Formula	Symmetry	Functional	Result
La2Au4Zn5	Fmmm, no. 69	r²SCAN	principal component of the electric field gradient at the gold site -16.3 ×10²¹ V/m²; EFG asymmetry parameter η at the Au site 0.40
LaY2Mg	P4mm	r²SCAN	mean atoms-in-molecules (AIM) charge on La 0.24 e; mean atoms-in-molecules (AIM) charge on Y 0.34 e; mean atoms-in-molecules (AIM) charge on Mg -0.77 e
VAgAu4	Pmmm, no. 47	r²SCAN	EFG asymmetry parameter η at the V site 0.89
La2Fe2In	Immm, no. 71	r2SCAN + spin-orbit coupling	magnetocrystalline anisotropy K 0.057 MJ/m³; anisotropy energy E_ani 0.021 meV per magnetic atom